We ran r2SCAN+rVV10 on Cl$_6$CsInSr$_2$ (R3, rhombohedral) and found that its density is 3.10 g/cm³, its energy above the lowest-energy combination of other phases is 74 meV atom⁻¹ and its E$_{coh}$ per atom is 3.90 eV atom⁻¹.
We ran r2SCAN+D4 on CH2I2 (Fmm2) and found that its theoretical band gap E$_g$ is 3.06 eV.
We ran r2SCAN+U on MnO$_6$Sn$_2$Zn (R3, rhombohedral) and found that its spin polarisation of the current along its most favourable direction is 0.0 %, its largest altermagnetic splitting between spin-up and spin-down bands is 0.00 eV and its average AM spin splitting is 0.000 eV.
When GeN$_3$P (P2$_1$, monoclinic) is calculated with r2SCAN, the density is 4.05 g/cm³, the energy above the lowest-energy combination of other phases is 24 meV atom⁻¹ and the E$_{coh}$ per atom is 4.60 eV atom⁻¹.
We ran PBE on Ho3Al11 (Immm) and found that its V/N is 19.4 Å³/atom.
We ran HSE06 on AsO$_4$V (I4$_1$md, tetragonal) and found that its enthalpy of formation is -1.88 eV atom⁻¹.
When FeMnO$_5$P (C2/c, monoclinic) is calculated with r2SCAN+U+rVV10, the theoretical band gap E$_g$ is 0.33 eV.
When LiMgMn$_2$Ni$_4$ (P4/mmm, tetragonal) is calculated with r2SCAN, the density is 6.45 g/cm³, the energy above the lowest-energy combination of other phases is 63 meV atom⁻¹, the E$_{coh}$ per atom is 3.69 eV atom⁻¹ and the D(E$_F$) is 0.27 per eV per atom.
When Co$_2$Zr (R-3m, rhombohedral) is calculated with r2SCAN, the theoretical band gap E$_g$ is 0.00 eV.
When Cl$_4$HgN$_2$Ti$_2$ (Pc, monoclinic) is calculated with r2SCAN+rVV10, the density is 4.27 g/cm³, the energy above the lowest-energy combination of other phases is 36 meV atom⁻¹ and the E$_{coh}$ per atom is 4.35 eV atom⁻¹.
When Ni$_5$Sb$_2$ (C2/m, monoclinic) is calculated with PBE, the magnetic moment per atom is 0.00 μB per atom.
When CaF$_6$Th (Cmme, orthorhombic) is calculated with r2SCAN, the V/N is 15.2 Å³/atom.
When Cu$_3$La$_4$MoO$_{12}$ (Pmmn, orthorhombic) is calculated with r2SCAN, the density is 5.75 g/cm³, the energy above the lowest-energy combination of other phases is 26 meV atom⁻¹ and the E$_{coh}$ per atom is 5.92 eV atom⁻¹.
When Bi$_4$Li$_6$O$_9$ (C2/m, monoclinic) is calculated with a learned potential, which relaxed it where DFT didn't, the V (MLIP-relaxed) is 12.90 Å³/atom, the energy of formation from structural optimisation using only a machine-learning force field is -1.620 eV atom⁻¹ and the ML-predicted energy above hull at the ML-relaxed geometry is 58 meV atom⁻¹.
When Ge$_2$Os (C2/m, monoclinic) is calculated with r2SCAN, the V/N is 15.7 Å³/atom.
We ran PBE on B$_3$LuO$_6$ (R3, rhombohedral) and found that its enthalpy of formation is -2.59 eV atom⁻¹.
When AsNdS (Pnma, orthorhombic) is calculated with PBE, the enthalpy of formation is -1.58 eV atom⁻¹.
We ran PBE on AlBa$_2$ClS$_3$ (P2$_1$/m, monoclinic) and found that its theoretical minimum vertical gap between the valence and conduction bands is 3.06 eV.
We ran r2SCAN+U on Na3FeO4 (Pmn21) and found that its enthalpy of formation is -1.50 eV atom⁻¹.
We ran r2SCAN+rVV10 on Cs3ICl2 (P4/mmm) and found that its density is 4.33 g/cm³, its energy above the lowest-energy combination of other phases is 20 meV atom⁻¹ and its E$_{coh}$ per atom is 3.21 eV atom⁻¹.
When B$_4$Os$_3$Ta$_5$ (Pmmm, orthorhombic) is calculated with PBE, the enthalpy of formation is -0.58 eV atom⁻¹.
When CuGa$_3$Hf$_3$Ni$_2$ (P-62m, hexagonal) is calculated with r2SCAN, the bulk modulus B$_0$ is 156 GPa.
When CdO$_6$PbTi$_2$ (P-3, trigonal) is calculated with r2SCAN, the theoretical band gap E$_g$ is 3.15 eV.
When CoCuF$_6$ (C2/m, monoclinic) is calculated with r2SCAN+U, the density is 4.13 g/cm³.